First-principles data

[r2SCAN+rVV10] bare, distorted (100) surface of cubic TaN, C atom (in C12H30N4W; bonded to 3 H and C; one of 6 alike) of reacted W(NtBu)2(NMe2)2 (split into C10H24N3W (on N and Ta) and C2H6N (on Ta)), coverage = 0.65/nm2 (remark: the thin slab distorts; the surface is metastable, as it has a lower form; other products may be lower): d_C-H = 1.09 Å, d_C-C = 1.53 Å, height above the topmost non-hydrogen atom of the adsorbate-free surface = 2.7 Å